Formula & Symmetry & System & Theory & Hole mass (harmonic mean over directions) [m_e] & Energy relative to the unstrained cell [meV/atom] & Mean in-plane stress, positive in tension [GPa] \\
\hline
rhombohedral Au3AgO2 & R-3m & ε_biax = +0.75% in the (0001) plane & revPBE & 0.450 & 0.578 & 0.583 \\